Calculated properties

rhombohedral Cu₂AgBa₂ [R3̄m]; SOGGA (remark: doubtful); density of states within about 0.2 eV of the Fermi level 0.705 states/eV per atom
rhombohedral Sn₃TeSe₅ [R3], on the lattice of Pt3TeSe5; rVV10; density of states within about 0.2 eV of the Fermi level 0.361 states/eV per atom
cubic InPd₃ [Pm3̄m], -0.8% uniaxial strain along [110]; LDA; density of states within about 0.2 eV of the Fermi level 0.849 states/eV per atom; mean Fermi velocity 3.425 10⁵ m/s
ZrVCu [Imma]; r²SCAN (remark: doubtful: a missing or small moment may come from starting with too little spin, or none); density of states within about 0.2 eV of the Fermi level 1.468 states/eV per atom; Drude plasma energy (mean over directions) 3.452 eV; resistivity times mean free path, ρλ (mean over directions) 9.572 10⁻¹⁶ Ω m²
orthorhombic Sn₂AgNi₂Pd [Cmmm], +0.8% biaxial strain in the (100) plane; HSE; density of states within about 0.2 eV of the Fermi level 0.411 states/eV per atom; energy relative to the unstrained cell 0.950 meV/atom; mean in-plane stress, positive in tension 1.047 GPa
tetragonal RuPd₂Sc₃ [P4/mmm]; GGA-PBEsol; density of states within about 0.2 eV of the Fermi level 0.532 states/eV per atom; shear modulus (Hill average) 45.03 GPa; Young's modulus (Hill average) 121.5 GPa; elastic constant C11 215.0 GPa; elastic constant C12 74.29 GPa; elastic constant C13 119.7 GPa
orthorhombic WZr₂Si₆ [C222]; vdW-DF2; density of states within about 0.2 eV of the Fermi level 0.242 states/eV per atom
YScAu2Ga2 [P-3m1], on the lattice of YScCu2Ga2; GGA-PBEsol; density of states within about 0.2 eV of the Fermi level 0.374 states/eV per atom; Drude plasma energy (mean over directions) 4.592 eV; Drude plasma energy (in the basal plane) 4.620 eV; Drude plasma energy (along c) 4.536 eV; resistivity times mean free path, ρλ (mean over directions) 15.70 10⁻¹⁶ Ω m²; resistivity times mean free path, ρλ (in the basal plane) 16.80 10⁻¹⁶ Ω m²
orthorhombic Ir₃Ru [Pmmm]; vdW-DF3-opt2; density of states within about 0.2 eV of the Fermi level 0.964 states/eV per atom; mean Fermi velocity 5.331 10⁵ m/s; energy relative to the I4/mmm structure 6.28 meV/atom
tetragonal GaCu₂Mg [P4/mmm]; SCAN (remark: doubtful: it relaxed to a cell whose proportions differ from the given one's by over 8%); density of states within about 0.2 eV of the Fermi level 0.263 states/eV per atom; mean Fermi velocity 11.03 10⁵ m/s
Heusler InPd₂Zr; HSE; density of states within about 0.2 eV of the Fermi level 0.534 states/eV per atom; mean Fermi velocity 5.047 10⁵ m/s
tetragonal Mo₃Ti₅ [P4/mmm]; r2SCAN+SOC; density of states within about 0.2 eV of the Fermi level 1.498 states/eV per atom